r2SCAN gives AcBi$_{2}$O$_{4}$At in P4/mmm, #123 an electric field gradient V$_{zz}$ at Bi of -14.4 ×10²¹ V/m², a (V$_{xx}$ − V$_{yy}$)/V$_{zz}$ at the Bi site of 0.00, an absolute value of the nuclear quadrupole coupling constant of bismuth of 147 MHz, a highest-frequency Bi NQR line of 24.5 MHz, an electric field gradient V$_{zz}$ at Ac of -34.5 ×10²¹ V/m² and a (V$_{xx}$ − V$_{yy}$)/V$_{zz}$ at the Ac site of 0.00.
r2SCAN predicts that Ca$_{2}$TiPt$_{7}$P$_{3}$ in I$\bar{4}$m2, #119 has an elastic shear modulus of 55.3 GPa, a Young's modulus (Y) of 149 GPa, a lateral contraction ratio ν of 0.35, a density of 12 g/cm^3, an inverse volume compressibility of 165 GPa and a Ranganathan–Ostoja-Starzewski anisotropy index of 0.10.
r2SCAN gives ZrTaZn$_{4}$ in F$\bar{4}$3m, #216 an ε$_{2}$^inter(3 eV) of 13 and an ε$_{2}$^inter(5 eV) of 9.4.
r2SCAN predicts that SrMgZn$_{2}$Ge$_{2}$ in P$\bar{3}$m1, #164 has a mean atomic volume of 20.8 Å^3/atom.
r2SCAN gives HgP2 in P43212 an average electron effective mass of 0.25 m₀.
r2SCAN+U gives CsFeScF6 in C2 a formation energy of -3.42 eV/atom.
r2SCAN gives Co2MnSi in P4/mmm an average Bader volume of Co of 11.3 Å3, an average Bader volume of Mn of 9.6 Å3 and an average Bader volume of Si of 11.5 Å3.
r2SCAN+U gives NiRhO$_{4}$ in Cmmm, #65 an ε$_{2}$^inter(3 eV) of 4.4 and an ε$_{2}$^inter(5 eV) of 6.7.
r2SCAN+rVV10 predicts that Cs$_{2}$Y$_{2}$PuS$_{6}$ in C2/m, #12 has an average Bader volume of Cs of 37.3 Å3, an average Bader volume of Y of 14.5 Å3, an average Bader volume of Pu of 18.8 Å3 and an average Bader volume of S of 33.4 Å3.
r2SCAN predicts that TiMnCo$_{2}$Pt$_{2}$Al$_{2}$ in P$\bar{4}$m2, #115 has a real part ε$_{1}$ of the complex permittivity for 633 nm light of 19 and an imaginary part of the dielectric function at 633 nm of 20.
r2SCAN predicts that the 193Ir Mössbauer spectrum of Y$_{2}$Ir$_{4}$CuGe$_{3}$ in P$\bar{4}$m2, #115 has a mean IS (vs. metallic Ir) of 0.24 mm/s.
r2SCAN+rVV10 gives Ni2IrSe6 in C2/m an unscreened free-carrier plasma energy ħω_p of 3.05 eV, a minimum unscreened plasma energy over polarizations of 2.43 eV, a lowest plasmon excitation energy of 21.69 eV, a LSPR quality factor −ε′/ε″ (λ = 633 nm) of 0.32, an α$_{s}$ (opaque sample) of 42 % and a daylight transmittance of a 10 nm film of 28 %.
r2SCAN+U shifted to the HSE06 gap gives Li$_{3}$Mn$_{2}$FeO$_{6}$ in C2/m, #12 a n(589 nm) at 20° from c of 2.02, a refractive index along the b axis at 589 nm of 2.21 and an index of refraction at 589 nm along a principal axis tilted 34° from a of 2.57.
r2SCAN+rVV10 gives SrLa$_{4}$Se$_{5}$ in C2/m, #12 an unscreened free-carrier plasma energy ħω_p of 3.68 eV, a minimum unscreened plasma energy over polarizations of 2.94 eV, a lowest plasmon excitation energy of 11.36 eV, an α$_{s}$ (opaque sample) of 50 %, a daylight transmittance of a 10 nm film of 72 % and a width of the energy range where the principal components of Re ε differ in sign of 0.00 eV.
r2SCAN gives TmCuGe in P6$_{3}$/mmc, #194 a plasma energy of 2.93 eV, an rms Fermi velocity ⟨v_F²⟩^(1/2) of 4.82 ×10⁵ m/s, a product of resistivity and mean free path of 33.0 ×10⁻¹⁶ Ω m², a plasma frequency along the direction where it is lowest of 1.90 eV, a largest principal plasma frequency of 3.33 eV and a ρλ product along the best axis of 25.7 ×10⁻¹⁶ Ω m².
r2SCAN+U gives Cs$_{2}$NaV$_{3}$F$_{12}$ in R$\bar{3}$, #148 a calculated energy gap of 1.78 eV.